| Crystal | Space group | Case | Functional | Remark | Formation energy [eV] |
|---|---|---|---|---|---|
| GaCo4Y4 | No. 12 | neutral Co vacancy (10-fold site), 27-atom cell, from the pure elements | HSE | doubtful: it includes the strain energy of another functional's geometry | 0.0 |
| Ni3MnMg2 | No. 194 | neutral Mn vacancy, 36-atom cell, from the pure elements | r²SCAN | - | 1.9 |
| Y3LaO6 | No. 146 | neutral Y vacancy (site 3 of 3), 70-atom cell, from the pure elements | HSE | - | 14.0 |
| Ge3Sb2Se3Te3 | P1 | neutral O interstitial, 33-atom cell, from the pure elements | GGA-PBEsol | doubtful: it includes the strain energy of another functional's geometry | -1.0 |
| PtCoW | No. 44 | neutral antisite W on the Pt sublattice, 27-atom cell, from the pure elements | PET-OMat-S (machine-learned potential) | - | 1.3 |
| PdPt8Ca2Sr | No. 12 | neutral antisite Pd on the Pt sublattice (7-fold site), 36-atom cell, from the pure elements | PET-MAD-S 1.6 (machine-learned potential) | - | 0.3 |
| BiMgRb | No. 129 | neutral Mg vacancy, 24-atom cell, from the pure elements | SevenNet-0 (machine-learned potential) | - | 1.1 |
| V3TiC2Ge2 | No. 156 | neutral antisite Ge on the vanadium sublattice (site 2 of 3), 32-atom cell, from the pure elements | HSE | doubtful: it includes the strain energy of another functional's geometry | 5.2 |
| HgCd2Mg3Te6 | No. 8 | neutral Te vacancy (site 6 of 6), 36-atom cell, from the pure elements | LAK | doubtful: it includes the strain energy of another functional's geometry | 3.2 |
| ZrTi4VN6 | P1 | neutral Ti vacancy (site 4 of 4), 36-atom cell, from the pure elements | vdW-DF-cx | doubtful: it includes the strain energy of another functional's geometry | 3.1 |
| CrSn4Se8 | R-3m | neutral Sn vacancy (site 1 of 2), 26-atom cell, from the pure elements | MACE-MPA-0 (machine-learned potential) | - | 0.3 |
| ordered In0.75Ga0.25As | No. 115 | neutral antisite In on the Ga sublattice, 32-atom cell, from the pure elements | HSE | doubtful: it includes the strain energy of another functional's geometry | 0.1 |
| Pb4SeTe3 | C2/m | neutral Se vacancy, 48-atom cell, from the pure elements | r2SCAN+rVV10 | doubtful: it includes the strain energy of another functional's geometry | 2.7 |
| IrFeTiHf | No. 216 | neutral Hf vacancy, 32-atom cell, from the pure elements | SCAN+rVV10 | doubtful: it includes the strain energy of another functional's geometry | 4.1 |
| Ge13Si | No. 146 | neutral Ge vacancy (site 2 of 5), 42-atom cell, Si-rich | GGA-PBEsol | doubtful | 2.3 |
| ordered Cd0.8Zn0.2S0.2Te0.8 | No. 8 | neutral Te vacancy (site 2 of 4), 30-atom cell, from the pure elements | r²SCAN | - | 2.6 |
| GeBi2Sb2Te7 | No. 164 | neutral Sb vacancy, 36-atom cell, from the pure elements | rVV10 | - | 1.8 |
| Sb2STe2 | - | neutral S vacancy (3-fold site) in a sheet, 40-atom cell, from the pure elements | r²SCAN | doubtful: the cells may differ in a second way, such as a distortion that only some of them made, so their differences needn't come from the stated change | 1.0 |
| AlPt2Hf2Sb | No. 43 | neutral antisite Sb on the Al sublattice, 24-atom cell, from the pure elements | r2SCAN+rVV10 | doubtful: it includes the strain energy of another functional's geometry | 2.0 |
| Sn8Si7C | P1 | neutral Sn-on-Si antisite (site 7 of 7), 32-atom cell, from the pure elements | vdW-DF3-opt1 | doubtful: it includes the strain energy of another functional's geometry | 0.2 |
| Mo2W4C3 | No. 8 | neutral C vacancy (site 1 of 2), 27-atom cell, from the pure elements | PET-OMAD-S (machine-learned potential) | - | 1.1 |
| Ta2ReS5Se | Cm | neutral Ta vacancy, 36-atom cell, from the pure elements | MACE-MPA-0 (machine-learned potential) | doubtful: it includes the strain energy of another functional's geometry | 5.0 |
| TaNbN2 | P-3m1 | neutral Ta vacancy, 36-atom cell, from the pure elements | MS-PBEl | doubtful: it includes the strain energy of another functional's geometry | 2.5 |
| Cu4Mg8Ca | No. 12 | neutral H in an interstitial position, 26-atom cell, from the pure elements | PET-OMat-S (machine-learned potential) | - | -0.2 |
| InPd12Sb3 | No. 123 | neutral antisite Pd on the Sb sublattice (site 2 of 2), 32-atom cell, from the pure elements | GGA-PBEsol | - | 1.0 |
| RhIrY2 | No. 123 | neutral Ir vacancy, 32-atom cell, from the pure elements | HSE | doubtful: it includes the strain energy of another functional's geometry | 1.5 |
| ordered Sn0.1Ge0.3Si0.6 | No. 8 | neutral Si vacancy (site 4 of 6), 30-atom cell, from the pure elements | GGA-PBEsol | doubtful | 2.5 |
| MgCd2ZnO4 | P1 | neutral Zn vacancy, 32-atom cell, from the pure elements | vdW-DF2 | doubtful: it includes the strain energy of another functional's geometry | 6.0 |
| In4GaAl3P8 | Cm | neutral In vacancy (site 3 of 3), 32-atom cell, from the pure elements | r²SCAN | - | 3.8 |
| SnZn5Ca6 | No. 71 | neutral C in an interstitial position, 24-atom cell, from the pure elements | r²SCAN | - | 0.8 |
| Rh3Ti5 | No. 193 | neutral Rh vacancy, 32-atom cell, Ti-rich | PET-OMat-S (machine-learned potential) | - | 1.2 |
| Li2FeAlO4 | Pmn21 | neutral Li vacancy, 32-atom cell, from the pure elements | r²SCAN | doubtful: it includes the strain energy of another functional's geometry | 5.0 |